Computed values

Formula	Space group	System	Functional	Remark	Result
CuN₂RbTi	P4̄m2, no. 115	-1.6% biaxial strain in the (110) plane	DFT (PBEsol)	-	energy relative to the unstrained cell 5.328 meV/atom; mean in-plane stress, positive in tension -3.219 GPa
Bi₃SbSe₃Te₃	Cm, no. 8	+2% biaxial strain in the (001) plane	GFN1-xTB (tight binding)	-	energy relative to the unstrained cell 3.495 meV/atom; mean in-plane stress, positive in tension 0.979 GPa
Al₃Co	P4/mmm, no. 123	+2.4% biaxial strain in the (001) plane	DFT (PBEsol)	doubtful	energy relative to the unstrained cell 9.811 meV/atom
CCl₂P₂Sr₂	C2/m, no. 12	-3% biaxial strain in the (001) plane	PET-OMat-S+D3(BJ) (machine-learned potential)	-	energy relative to the unstrained cell 5.035 meV/atom; mean in-plane stress, positive in tension -1.035 GPa
AlAs₃In₂	P3m1, no. 156	-3.6% uniaxial strain along [11-20]	MACE-MPA-0 (machine-learned potential)	-	energy relative to the unstrained cell 7.494 meV/atom; uniaxial stress, positive in tension -2.474 GPa
MoSeTe	P-6m2	+1.8% shear strain between [11-20] and [1-100]	rev-vdW-DF2	-	energy relative to the unstrained cell 1.336 meV/atom; shear stress 1.019 GPa
GeSi₃Ti₂	C222, no. 21	+1.5% uniaxial strain along [001]	DFT (PBE)	-	energy relative to the unstrained cell 3.295 meV/atom; uniaxial stress, positive in tension 4.934 GPa
α-N₄Si₃	P31c, no. 159	+1.5% shear strain between [11-20] and [0001]	SevenNet-0 (machine-learned potential)	-	energy relative to the unstrained cell 0.864 meV/atom; shear stress 1.727 GPa
BrMg₂P	P3m1, no. 156	-3.6% biaxial strain in the (0001) plane, other dimensions held	DFT (PBE)	-	energy relative to the unstrained cell 24.93 meV/atom; mean in-plane stress, positive in tension -5.066 GPa
S₈Sn₃Zr	R3̄m, no. 166	-2% uniaxial strain along [0001]	RPBE	-	energy relative to the unstrained cell 2.187 meV/atom; uniaxial stress, positive in tension -1.367 GPa
SiGe	Pmma	+1.2% biaxial strain in the (100) plane	WC	-	energy relative to the unstrained cell 3.507 meV/atom; mean in-plane stress, positive in tension 2.102 GPa
YSc2InN4	I4/mmm	+2.25% uniaxial strain along [100]	DFT (PBEsol)	-	energy relative to the unstrained cell 4.995 meV/atom; uniaxial stress, positive in tension 5.687 GPa
CdCl₂	R3̄m, no. 166	+1.5% biaxial strain in the (0001) plane, other dimensions held	r2SCAN+D3(BJ)	-	energy relative to the unstrained cell 1.866 meV/atom; mean in-plane stress, positive in tension 1.177 GPa
Sb₄Se₃Te₃	-	2D form, +3% biaxial strain in its plane	DFT (r2SCAN)	-	energy relative to the unstrained cell 10.63 meV/atom; mean in-plane stress, positive in tension 1.727 N/m
HfO₄Zr	Pmmn, no. 59	+1.6% uniaxial strain along [100]	SevenNet-l3i5 (machine-learned potential)	-	energy relative to the unstrained cell 1.733 meV/atom; uniaxial stress, positive in tension 3.009 GPa
HfZr2N3	I4/mmm	+2% biaxial strain in the (100) plane, other dimensions held	PET-MAD-S 1.6 (machine-learned potential)	-	energy relative to the unstrained cell 14.38 meV/atom; mean in-plane stress, positive in tension 9.203 GPa